## LaSrGe4 (space group I-4m2), (100)-oriented surface, 9.0 Å thick layer
DFT-PBEsol results
γ_surf: 0.85 J/m²

## Pd2Sr2Ba (space group Cmc2_1), (100)-oriented surface, 8.9 Å thick layer
DFT-r2SCAN results
γ_surf: 0.61 J/m²

## Y3Te2Se (space group I4/mmm), (110)-oriented surface, 8.9 Å thick layer
r2SCAN+SOC results
remark: doubtful: it includes the strain energy of another functional's geometry
γ_surf: 0.44 J/m²

## ZrInAgTe3 (space group P2_1/m), (010)-oriented surface, 6.1 Å thick layer
DFT-PBEsol results
γ_surf: 0.49 J/m²

## Bi2Ga (space group I4/mmm), (100)-oriented surface, 9.3 Å thick layer
DFT-PBEsol results
γ_surf: 0.51 J/m²

## Mg3Y3Ir2Au (space group P-62m), (10-10) surface, 12.7 Å film
r2SCAN+SOC results
remark: doubtful: it includes the strain energy of another functional's geometry
γ_surf: 1.27 J/m²

## BaAs2Te2Se6 (space group P-1), (110) surface, 4.3 Å film
DFT-HSE06 results
γ_surf: 0.11 J/m²

## chalcopyrite Ga0.5Al0.5As, (110)-oriented surface, 18.0 Å thick layer
DFT-r2SCAN results
γ_surf: 0.81 J/m²